At the LDA (VWN) level, a two-dimensional structure of TaMoSe4 (uniaxially strained in-plane by -1%, normal to a shortest lattice vector) shows a DOS within ~0.2 eV of EF of 0.588 states/eV per atom. At the revTPSS level, fcc La shows a DOS within ~0.2 eV of EF of 1.776 states/eV per atom, an average electron speed at the Fermi level of 4.535 10⁵ m/s, a GH of 16.23 GPa, a Hill Young's modulus EH of 40.66 GPa, an elastic modulus C11 of 41.06 GPa and an elastic modulus C12 of 20.54 GPa. When La (Fm-3m) is measured, the C11 is 34.5 GPa (fcc, single crystal, 298 K, metastable fcc phase) and the C12 is 20.4 GPa (fcc, single crystal, 298 K, metastable fcc phase). When La (P63/mmc) is measured, the Young's modulus is 39 GPa (polycrystal, 298 K, as-cast ingot with voids and Si impurity, tensile test). When La (dhcp, P63/mmc) is measured, the shear modulus is 14.9 GPa. At the DFT-LDA level, orthorhombic Fe2Pt3Ni3 (Pmmm) shows a DOS within ~0.2 eV of EF of 0.920 states/eV per atom, a degree of spin polarisation around EF of -58.61 % and a maximum local spin moment of 2.918 Bohr magnetons. According to DFT-LDA, LiInAuSn (F-43m) has a DOS within ~0.2 eV of EF of 0.438 states/eV per atom. At the WC level, tetragonal Hf2ZrCN2 (I4/mmm) (under biaxial strain of -2.4% in the (001) plane, other dimensions fixed) shows a DOS within ~0.2 eV of EF of 0.231 states/eV per atom. At the GGA-PBE level, hexagonal CoAg (P-6m2) (ε_biax = -3% in the (11-20) plane) shows a DOS within ~0.2 eV of EF of 1.088 states/eV per atom, an average electron speed at the Fermi level of 3.041 10⁵ m/s, a degree of spin polarisation around EF of -73.02 % and a maximum local spin moment of 1.766 Bohr magnetons. At the PBE+D3(BJ) level, VS2 (R3m) (on the lattice of NbS2) shows a DOS within ~0.2 eV of EF of 0.485 states/eV per atom, an average electron speed at the Fermi level of 1.580 10⁵ m/s, a degree of spin polarisation around EF of -61.83 %, a maximum local spin moment of 0.822 Bohr magnetons, a ħω_p (directional average) of 1.528 eV and a ħω_p,ab of 1.705 eV. According to WC, cubic In (I-43d) (ε_biax = -3% in the (001) plane) has a DOS within ~0.2 eV of EF of 0.506 states/eV per atom. At the RPBE level, tetragonal TiTaO4 (P-4m2) (under 12 GPa) shows a DOS within ~0.2 eV of EF of 0.686 states/eV per atom, a degree of spin polarisation around EF of 85.21 % and a maximum local spin moment of 0.564 Bohr magnetons. At the RPBE+SOC level, Sn (Fm-3m) (+2.4% uniaxial strain along [111]) shows a DOS within ~0.2 eV of EF of 0.540 states/eV per atom and an average electron speed at the Fermi level of 14.78 10⁵ m/s. According to GGA-PBEsol, tetragonal RbCo2As2 (I4/mmm) (in the unit cell of CsCo2As2) has a DOS within ~0.2 eV of EF of 0.461 states/eV per atom. At the r2SCAN+rVV10 level, trigonal VWS3Se (P3m1) shows a DOS within ~0.2 eV of EF of 0.186 states/eV per atom, a degree of spin polarisation around EF of -61.40 % and a maximum local spin moment of 0.965 Bohr magnetons. According to r²SCAN, CuCrWS4 (P2/m) has a DOS within ~0.2 eV of EF of 0.281 states/eV per atom, a degree of spin polarisation around EF of -71.73 % and a maximum local spin moment of 2.657 Bohr magnetons. At the GGA-PBEsol level, orthorhombic Ti2SeS (Imm2) (under biaxial strain of +1.5% in the (100) plane, other dimensions fixed) (remark: doubtful) shows a DOS within ~0.2 eV of EF of 0.220 states/eV per atom. At the RPBE level, orthorhombic Co2NiSi6 (Immm) shows a DOS within ~0.2 eV of EF of 0.221 states/eV per atom. According to r²SCAN, Pt has a DOS within ~0.2 eV of EF of 1.790 states/eV per atom, an average electron speed at the Fermi level of 4.208 10⁵ m/s, a GH of 48.47 GPa, a Hill Young's modulus EH of 137.1 GPa, an elastic modulus C11 of 318.2 GPa and an elastic modulus C12 of 239.6 GPa. As measured, it has a shear modulus of 61 GPa (fcc, commercial purity), a Young's modulus of 172 GPa (in tension), a C11 of 358 GPa (fcc) and a C12 of 251 GPa (cubic, single crystal, 298 K). According to GGA-PBE, CsCl-type BeNi (ε_biax = +0.8% in the (001) plane) has a DOS within ~0.2 eV of EF of 0.480 states/eV per atom, an average electron speed at the Fermi level of 4.580 10⁵ m/s, an elastic strain energy of 0.502 meV atom⁻¹ and a half-trace of the in-plane stress tensor (compression negative) of 1.464 GPa. According to DFT-LDA, Ti3Co3Ge2Si (P-62m) (+1% biaxial strain in the (0001) plane, other dimensions held) (remark: doubtful: the average over energy may be far from the value at the Fermi level itself, and can even change the other way) has a DOS within ~0.2 eV of EF of 0.928 states/eV per atom. According to optB86b-vdW, orthorhombic Ta3As5 (Pmmm) has a DOS within ~0.2 eV of EF of 0.543 states/eV per atom. At the GGA-PBEsol level, orthorhombic Pd3Cu3Si2 (Pmmm) shows a DOS within ~0.2 eV of EF of 0.537 states/eV per atom. According to GGA-PBE, tetragonal TiMoN (I41md) (+2.4% uniaxial deformation along [100]) has a DOS within ~0.2 eV of EF of 0.787 states/eV per atom, an elastic strain energy of 6.628 meV atom⁻¹ and a σ (uniaxial, tension positive) of 7.276 GPa. According to GGA-PBE, hexagonal YZn5 (P6/mmm) has a DOS within ~0.2 eV of EF of 0.321 states/eV per atom. According to GGA-PBEsol, CSi2 (P3m1) has a DOS within ~0.2 eV of EF of 0.207 states/eV per atom. According to GGA-PBEsol, tetragonal Co3Ni3Sb2 (P4mm) (+0.5% uniaxial deformation along [100]) has a DOS within ~0.2 eV of EF of 0.752 states/eV per atom, a degree of spin polarisation around EF of -23.09 %, a maximum local spin moment of 0.550 Bohr magnetons, an elastic strain energy of 0.210 meV atom⁻¹ and a σ (uniaxial, tension positive) of 1.112 GPa. According to GGA-PBE, tetragonal Sr2SbTaO6 (P4/mmm) (under 8 GPa) (remark: doubtful: the k-mesh, or the interpolation on it, may be too coarse) has a DOS within ~0.2 eV of EF of 0.188 states/eV per atom. At the DFT-LDA level, rhombohedral Sc2Ni2SnS (R3m) (ε_biax = +2% in the (0001) plane) (remark: doubtful) shows a DOS within ~0.2 eV of EF of 0.129 states/eV per atom. According to WC, orthorhombic PtCu4 (Immm) (ε_biax = +1.6% in the (001) plane) has a DOS within ~0.2 eV of EF of 0.349 states/eV per atom. At the GGA-PBEsol level, rhombohedral Zr5Al2C3 (R-3m) (-2.4% uniaxial deformation along [0001]) shows a DOS within ~0.2 eV of EF of 0.290 states/eV per atom, an elastic strain energy of 6.935 meV atom⁻¹ and a σ (uniaxial, tension positive) of -5.610 GPa. At the r2SCAN+rVV10 level, trigonal TiTeSe (P3m1) (in the unit cell of PdTeSe) (remark: doubtful) shows a DOS within ~0.2 eV of EF of 0.415 states/eV per atom. According to GGA-PBEsol, orthorhombic CdZn9 (Amm2) (ε_biax = +0.75% in the (001) plane) (remark: doubtful: the k-mesh, or the interpolation on it, may be too coarse) has a DOS within ~0.2 eV of EF of 0.253 states/eV per atom. At the GGA-PBE level, trigonal AuInO2 (P3m1) shows a DOS within ~0.2 eV of EF of 0.404 states/eV per atom and an average electron speed at the Fermi level of 2.687 10⁵ m/s. According to DFT-LDA, fcc Ru has a DOS within ~0.2 eV of EF of 1.023 states/eV per atom, an average electron speed at the Fermi level of 7.127 10⁵ m/s, a GH of 215.4 GPa, a Hill Young's modulus EH of 539.6 GPa, an elastic modulus C11 of 552.5 GPa and an elastic modulus C12 of 268.2 GPa. As measured, Ru (P63/mmc) has a shear modulus of 172.6 GPa and a Young's modulus of 422 GPa (annealed).